DFT results

1. LiNiSn (Cmcm): r²SCAN V/N 16.1 Å³ per atom
2. BiIn2Po2 (P-3m1, no. 164): r2SCAN+rVV10 V/N 38.2 Å³ per atom
3. GeNi2PSr2 (Pnma, no. 62): r2SCAN+rVV10 V/N 21.4 Å³ per atom
4. LiCr2F6 (lithium chromium fluoride) (P42nm, no. 102): r2SCAN+U V/N 11.3 Å³ per atom